DFT results

| Formula | Case | Theory | Remark | Reaction energy per molecule (from the uncoated surface and the gas, negative if favourable) [eV] |
|---|---|---|---|---|
| bare Ta(110) | ordered monolayer of the phosphonic acid C12H27O3P (R-PO(OH)2 → RPO3H* + ½ H2, R = dodecyl), 3.72 molecules per nm², 2 per cell | optB88-vdW on rev-vdW-DF2 geometries | not checked against measurements | -4.32 |